Simulation summary

Formula  Functional  Remark  Migration barrier of the Si_Al–V_Al complex in the [1̄11] direction [eV]  Migration barrier of the Si_Al–V_Al complex in the [14̄5] direction [eV]  Em^[1̄11] (Si interstitial/interstitialcy) [eV]  Em^[14̄5] (Si interstitial/interstitialcy) [eV]
Si GB diffusion in fcc Al (along the Σ7 (321)[1̄11] symmetric tilt GB)  RPBE  the same calculation in r2SCAN missed its lab check  0.50  0.50  0.79  0.79